Calculated properties

Q: What does r2SCAN+D4 give for CsCl-type ammonium chloride [P$\bar{4}$3m]?
A: The highest zone-centre vibration of the computed cell is 3215 cm⁻¹.

Q: What does PET-OMat-S (machine-learned potential) give for Ta$_3$TiCo$_2$ [Fmm2]?
A: The volume is 15.3 Å³/atom.

Task: estimate the HISS result for Ge$_5$C$_3$ [R3m].
Answer: density of states within about 0.2 eV of the Fermi level 0.108 states/eV per atom

Task: estimate the MACE-MPA-0 (machine-learned potential) result for TlCdInI2Br4 [C2].
Answer: formation energy -0.93 eV/atom

Task: estimate the r²SCAN result for LaCo$_2$BGe [I4mm].
Answer: density of states within about 0.2 eV of the Fermi level 0.532 states/eV per atom, Drude plasma energy (mean over directions) 3.259 eV, Drude plasma energy (in the basal plane) 2.628 eV, Drude plasma energy (along c) 4.248 eV, resistivity times mean free path, ρλ (mean over directions) 16.46 10⁻¹⁶ Ω m² and resistivity times mean free path, ρλ (in the basal plane) 24.14 10⁻¹⁶ Ω m²

Q: What does HSE give for SrCdSbH [P3m1]?
A: The volume is 24.2 Å³/atom.

Task: estimate the r²SCAN result for B2 NiAl [Pm-3m] (+2.25% shear strain between [001] and [110]) (remark: without LO-TO splitting).
Answer: highest zone-center phonon 325 cm-1

Q: What does HSE06+D3(BJ) give for Bi$_2$Cl$_2$I$_3$Br [P1]?
A: The calculated smallest direct gap is 3.104 eV, the hole mass (harmonic mean over directions) is 0.801 m_e, the shear modulus (Hill average) is 5.76 GPa, the Young's modulus (Hill average) is 14.87 GPa and the Poisson's ratio (Hill average) is 0.291.